When ZnAuY2 in Fm-3m is calculated with RPA@r²SCAN (remark: doubtful: it includes the strain energy of another functional's geometry), the heat of formation is -0.59 eV per atom. We ran WC on Pb2GeSe4 in P21/m (remark: doubtful: it includes the strain energy of another functional's geometry) and found that its heat of formation is -0.37 eV per atom.